DFT results

* Mg3BN3 (space group P4/mmm), (110) surface, 4.4 Å film: HSE surface energy σ 0.77 J m⁻²